We ran PBEsol on Ti₄Ni₄In₂BiSb (I4̄) (remark: doubtful) and found that its electron effective mass is 0.72 m_e.

We ran rev-vdW-DF2 on Mg3CdSTe3 (R3m) and found that its electron effective mass is 0.13 m_e.

We ran r²SCAN on AlSc₃O₆ (R3) (remark: doubtful) and found that its electron effective mass is 2.39 m_e.

We ran r²SCAN on Ag2AuTlTiO4 (P-42m) and found that its electron effective mass is 0.67 m_e.

We ran PBEsol on Na₂Zn₂PAs (P6̄m2) and found that its electron effective mass is 0.08 m_e.

When Sr₆Sb₂AsBr₃ (C2/m) is calculated with optB88-vdW, the electron effective mass is 0.23 m_e.

When Cs3ClBr2 (P-3m1) is calculated with rSCAN, the electron effective mass is 0.39 m_e.

When PdTl₂Cl₆ (Fm3̄m) is calculated with LDA, the electron effective mass is 0.58 m_e.

When RbCuS (P63/mmc) is calculated with HSE03, the electron effective mass is 0.23 m_e.

When BaPbS₂ (Pm) is calculated with GLLB-SC, the electron effective mass is 0.35 m_e.

When CaZn₅O₆ (C222) is calculated with PBEsol, the electron effective mass is 0.22 m_e.

When Ba2AlNbO6 (Fm-3m) is calculated with OFR2 (remark: doubtful), the electron effective mass is 1.02 m_e.

When In₂LuAlSe₂S₄ (P1) is calculated with r²SCAN, the electron effective mass is 0.22 m_e.

We ran r²SCAN on Mg₂Hg₅S₇ (R3m) and found that its electron effective mass is 0.07 m_e.

When AlIn₃S₂Se₄ (P1) is calculated with PBEsol, the electron effective mass is 0.16 m_e.

When KLi2As (R3m) is calculated with HSE06, the electron effective mass is 0.22 m_e.

When YAgSn₂S₄ (P2/m) is calculated with LDA (remark: doubtful: the gap is so narrow that the bands may be inverted), the electron effective mass is 0.61 m_e.

We ran WC on Zn2InPN4 (Pmn21) and found that its electron effective mass is 0.26 m_e.

We ran r2SCAN+rVV10 on HfSn2S2Se4 (P3m1) and found that its electron effective mass is 0.43 m_e.

We ran r²SCAN on Ag₂ZnCl₄ (I4̄2m) and found that its electron effective mass is 0.39 m_e.

We ran rMS-RPBEl on SrCaSn4Se6 (C2/m) (remark: doubtful) and found that its electron effective mass is 0.17 m_e.

We ran r²SCAN on Pb₃SnSe₂S₂ (C2/m) (remark: doubtful) and found that its electron effective mass is 0.13 m_e.

When Ga5SbAs4 (I-4) is calculated with HISS, the electron effective mass is 0.07 m_e.

We ran r²SCAN on Al8P7As (F-43m) and found that its electron effective mass is 0.31 m_e.

We ran PBEsol on In₃P₂As (P4̄m2) (remark: doubtful: the gap is so narrow that the bands may be inverted) and found that its electron effective mass is 0.02 m_e.

We ran LAK on CsK₂InCl₆ (R3) and found that its electron effective mass is 0.65 m_e.

When BaSrTe2 (R3m) is calculated with MGGAC, the electron effective mass is 0.55 m_e.

When Ca₄ZnSe₅ (I4̄m2) is calculated with r²SCAN, the electron effective mass is 0.31 m_e.

We ran PBEsol on YIn₂AlN₄ (Pm) and found that its electron effective mass is 0.14 m_e.

When RaHfO₃ (Pm3̄m) is calculated with OFR2, the electron effective mass is 0.49 m_e.

When NaICl₂ (P6₃/mmc) is calculated with r2SCAN+SOC, the electron effective mass is 0.64 m_e.

We ran PBEsol+D3(BJ) on MgZn₂Cl₆ (C2/m) and found that its electron effective mass is 0.80 m_e.